Calculated properties

With DFT-r2SCAN, we obtain for BaCuSi2P3 (No. 11) a fixed-lattice dE_CBM/dT at 300 K of -0.18 meV/K, a zero-point renormalization of the conduction band minimum at fixed lattice parameters of -34 meV and a conduction band edge shift at 300 K (fixed lattice) of -73 meV.

With DFT-r2SCAN, we obtain for Zn8Se7S (F-43m) a fixed-lattice dE_CBM/dT at 300 K of -0.16 meV/K, a zero-point renormalization of the conduction band minimum at fixed lattice parameters of -30 meV and a conduction band edge shift at 300 K (fixed lattice) of -66 meV.

With DFT-r2SCAN, we obtain for BaSr2PbF8 (No. 139) a VBM shift per unit temperature at 300 K excluding lattice expansion of 1.16 meV/K, a VBM ZPR (fixed lattice) of 536 meV and a phonon-induced shift of the valence band top at T = 300 K in a fixed cell of 726 meV.

With DFT-r2SCAN, we obtain for NiAs-type barium monoxide a fixed-lattice dE_CBM/dT at 300 K of -0.01 meV/K, a zero-point renormalization of the conduction band minimum at fixed lattice parameters of -103 meV and a conduction band edge shift at 300 K (fixed lattice) of -88 meV.

With DFT-r2SCAN, we obtain for Sc2Se3 (Fddd) a fixed-lattice dE_CBM/dT at 300 K of -0.05 meV/K, a zero-point renormalization of the conduction band minimum at fixed lattice parameters of -35 meV and a conduction band edge shift at 300 K (fixed lattice) of -39 meV.

Calculations on Sr3Al4O9 (No. 2) with DFT-r2SCAN yield a fixed-lattice dE_CBM/dT at 300 K of -0.37 meV/K, a zero-point renormalization of the conduction band minimum at fixed lattice parameters of -187 meV and a conduction band edge shift at 300 K (fixed lattice) of -251 meV.

Calculations on Sr6GaN5 (No. 193) with DFT-r2SCAN yield a fixed-lattice dE_CBM/dT at 300 K of -0.13 meV/K, a zero-point renormalization of the conduction band minimum at fixed lattice parameters of -59 meV and a conduction band edge shift at 300 K (fixed lattice) of -80 meV.

With DFT-r2SCAN, we obtain for Li2SrNiH6 (C2/m) a VBM shift per unit temperature at 300 K excluding lattice expansion of 0.13 meV/K, a VBM ZPR (fixed lattice) of 217 meV and a phonon-induced shift of the valence band top at T = 300 K in a fixed cell of 234 meV.